Formula & Space group & System & Functional & Calculated bandgap [eV] \\
\hline
trigonal BaSr$_{5}$N$_{3}$H$_{3}$ & P31m & - & RS-DDH & 3.03 \\
tetragonal Sr$_{5}$Se$_{4}$Te & I4/m & - & HSEsol & 2.82 \\
Ti$_{2}$ZnAl$_{3}$ & - & (100) thin film, about 8 Å thick (on the ordered crystal's own axes), with Ga for the outermost Al & r²SCAN & 0.00 \\
tetragonal Nb$_{8}$Ni & I4/mmm & (100)-oriented surface, 19.1 Å film & HSE & 0.00 \\